Formula, Symmetry, Case, Method, Result
Zr8Sn, -, "thin film exposing the (110) face, approximately 14 Å thick, {100} in cubic notation, with hafnium replacing the outermost zirconium", GGA-PBEsol, mean nearest-neighbour (NN) spacing 3.032 Å; thickness excluding van der Waals radii 11.11 Å; nearest-neighbor distance between a substituted site and the rest of the film 2.973 Å
SrRuNiSi2, #119, -, v2-sregTM, mean density of states in a window of roughly ±0.2 eV centred on EF 0.364 states/eV per atom
MnSn2O2Cl2, -, two-dimensional (2D) nanosheet, r²SCAN+rVV10, CBM depth below vacuum 3.4 eV
(110)-oriented Sr2OTe surface, #63, film thickness 12.2 Å, r²SCAN, CBM depth below vacuum 2.3 eV